Computed values

formula	space group	case	method	remark	substitution energy [eV]
SiO2	I-42d	lead incorporated on the silicon sublattice, 1 in 16	rMS-RPBEl	doubtful: it includes the strain energy of another functional's geometry	7.46
NiAlGe	F-43m	zinc incorporated on the nickel sublattice, 1 in 8	PET-OMat-S (machine-learned potential)	-	1.40
HfAs	R3m	zirconium incorporated on the hafnium sublattice (site 2 of 2), 1 in 14	PET-MAD-S 1.6 (machine-learned potential)	-	-0.47
Hf2Ta2CN3	P-3m1	vanadium incorporated on the tantalum sublattice, 1 in 8	r²SCAN	-	0.63
Bi2Sb2Se3Te3	-	sulfur incorporated on the selenium sublattice (3-fold site) in a sheet, 1 in 6	PET-OMat-S (machine-learned potential)	-	0.17
Na2Ge3P3	P-1	Ba substituting for Na (12-fold site), 1 in 8	PET-OMat-S (machine-learned potential)	-	-1.04
Cd2SSe	Pm	Cu substituting for Cd (site 1 of 6), 1 in 12	PBEsol	-	1.35
Ga3Al2As5	I-4m2	germanium incorporated on the gallium sublattice (site 2 of 2), 1 in 9	HSE06	doubtful: it includes the strain energy of another functional's geometry	1.95